First-principles data

- amorphous In-Ga-Zn-O (In:Ga:Zn = 2:1:1), O atom (bonded to 2 In, 1 Ga and 1 Zn; 3.47 Å from the defect) at an O vacancy (charge 0; the missing O was bonded to 2 In and 2 Zn; nearest metals Zn at 1.6 Å, In at 1.9 Å, In at 2.2 Å, Zn at 2.4 Å and In at 3.5 Å): LAK on r²SCAN geometries (remark: such values missed their lab check; a learned potential made the glass) C_Q (e²qQ/h) of ¹⁷O -3.46 MHz
- β-Si3N4(0001) with 6.0 OH and 6.0 NH per nm², reaction O-H* + MoO2(acac)2 → O-MoO(OH)(acac)2* (MoO2(acac)2 = bis(acetylacetonato)dioxomolybdenum), 1.50 nm² cell: optB88-vdW//r²SCAN+rVV10 (remark: not checked against measurements; the slab has a lower form) reaction energy with the products still adsorbed, referenced to the separated reactants -0.80 eV
- an isolated pair of neutral Ga and Rh atoms, lowest electronic state found, spin-unrestricted: scalar-relativistic r²SCAN spin-squared expectation value ⟨S²⟩ at 0.7 Å 0.00, spin-squared expectation value ⟨S²⟩ at 0.8 Å 0.00, spin-squared expectation value ⟨S²⟩ at 0.9 Å 0.00, spin-squared expectation value ⟨S²⟩ at 1 Å 0.00, spin-squared expectation value ⟨S²⟩ at 1.1 Å 0.00, spin-squared expectation value ⟨S²⟩ at 1.2 Å 0.00
- vacant O site near the boundary between non-crystalline HfO2 and non-crystalline InGa3Zn2O8, a-InGa3Zn2O8 side, 4.0 Å from interface 2, local coordination 1 Ga + 3 In: HSE06 (remark: one site in one model; a metastable level; the glass itself may hold the carrier; the defect moves or rebonds away from this site; includes a wider rearrangement of the stack; not converged with the cell's size; this method missed its lab check; includes rebonding) vertical defect level above the valence band edge of amorphous InGa3Zn2O8, charge state +1 to 0 3.44 eV, vertical defect level above the valence band edge of amorphous InGa3Zn2O8, charge state 0 to +1 1.50 eV, mass-weighted structural difference between the equilibrium geometries in charge states +1 and 0 6.2 amu^½ Å
- monoclinic hafnium dioxide, Ag-for-Hf substitution, N↑ − N↓ equivalent to 0 μB at q = -1 and 1 μB at q = -2: r2SCAN (remark: the host also self-traps holes; such values missed their lab check) photoluminescence linewidth at 0 K for recombination of a valence-band hole with the defect in charge state -2 0.44 eV
- hafnon (hafnium orthosilicate), B-for-Si substitution, in the q = -1 charge state: r2SCAN average Bader charge of 2 O atoms 5.0 Å from the defect center -1.49 e
- a-TiO2 slab with 4.1 surface OH per nm², tricarbonyl(trimethylenemethane)ruthenium adsorbed on a full inhibitor layer of acetic acid (bound by AcOH + OH* → C2H3O2* + H2O; 4.1 per nm²), 1.46 nm² of surface per supercell: HSE06-D3(BJ)//r²SCAN+rVV10 (remark: not checked against measurements; one patch of a glass that a learned potential made) E_ads of the molecule (negative = bound) -0.90 eV
- single adsorbed ruthenium atom on (111)-oriented rhodium strained 3% in biaxial tension: transition-state theory on RPBE with PBEsol's prefactor (remark: not checked against measurements; functionals disagree on its spin) adatom hop rate per path along the easy diffusion direction at 25 °C 6e+06 s⁻¹, adatom hop rate per path along the easy diffusion direction at 100 °C 9.2e+07 s⁻¹, adatom hop rate per path along the easy diffusion direction at 250 °C 2e+09 s⁻¹, adatom hop rate per path along the easy diffusion direction at 400 °C 1.1e+10 s⁻¹
- dehydrated a-SiO2 (1.4 free OH nm⁻², strained and exposed Si), Ge2H6 adsorbed, 1.45 nm² of surface per supercell: optB88-vdW//r²SCAN+rVV10 (remark: not checked against measurements; one patch of a glass that a learned potential made; the slab has a lower form) E_ads of the molecule (negative = bound) -0.68 eV
- gas-phase DEA reaction e⁻ + MoH → Mo⁻ + H: r²SCAN-D4//ωB97X-D3(BJ) (remark: not checked against measurements) thermodynamic threshold (T = 0 K) 1.98 eV
- Ge at the Σ17 (530)[001] symmetric tilt grain boundary in bcc Mo, substituting for Mo 1.9 Å from the boundary plane, one solute atom per 0.87 nm²: r2SCAN (remark: this method missed its lab check) segregation energy relative to a substitutional site in bulk Mo (negative = favorable segregation) -0.33 eV
- ZrO2:Ca (3.12 cat%) in the monoclinic P21/c phase with compensating V_O on 1.56% of sites, film constrained in plane to the (001) net of the polar phase, biaxially strained by -1%, own lowest-energy orientation, alloy modeled by one Zr31CaO63 SQS: LDA (remark: not checked against measurements) smallest pseudocubic lattice constant 4.970 angstrom, middle pseudocubic lattice parameter 5.162 angstrom, long-axis lattice parameter of the pseudocubic cell 5.293 angstrom
- non-crystalline In-Ga oxide of metal composition In:Ga = 3:1, Ga atom (bonded to 4 O at 1.81 to 1.89 Å) (the lower in coupling of 2 such), pristine, quenched model 1: r²SCAN with semicore states (remark: such values missed their lab check; a learned potential made the glass) ⁷¹Ga quadrupolar coupling constant C_Q -21.8 MHz
- atomic H adsorbed on Ge(111), with one H on each top Ge atom, surface concentration 0.80E14 cm-2: HSE06-D3//r²SCAN+rVV10 (remark: not checked against measurements; at best metastable, as a reacted form is lower in r2SCAN+rVV10; a bond of the surface opens) energy of adsorption, negative when adsorption is favorable -0.74 eV, adsorption energy relative to ½ H2 1.52 eV
- the gas-phase oxygen transfer VOCl3 + CO → VCl3 + CO2: PBE0-D3(BJ)//ωB97X-D3(BJ) (remark: the same calculation in ωB97M-V missed its lab check on transition metals' reaction enthalpies) ΔH_rxn at 298 K -64.0 kJ mol⁻¹
- amorphous In-Ga-Zn-O (In:Ga:Zn = 1:4:1), nearest metal to an H on metal at an O vacancy holding one H (charge -1; with two electrons trapped on metals): r2SCAN (remark: such values missed their lab check; a learned potential made the glass; some sites may ionize in a larger cell; some sites include a lasting rearrangement of the glass; most sites are probably less stable than at charge +1) average absolute value of e²qQ/h (C_Q) for ⁷¹Ga at 6 such sites occupied by gallium 25.9 MHz, smallest absolute ⁷¹Ga NQCC (C_Q) across 6 sites where that atom is Ga 13.1 MHz, largest magnitude of the ⁷¹Ga quadrupole coupling constant C_Q over 6 sites where the metal is Ga 38.8 MHz, 1σ variability of the ⁷¹Ga QCC magnitude (C_Q) among 6 Ga sites 10.1 MHz, size of the quadrupole coupling C_Q of ⁷¹Ga (mean over the 3 sites where it's bonded to 3 O and 1 H) 26.7 MHz, size of the quadrupole coupling C_Q of ⁷¹Ga (mean over the 3 sites where it's bonded to 4 O and 1 H) 25.0 MHz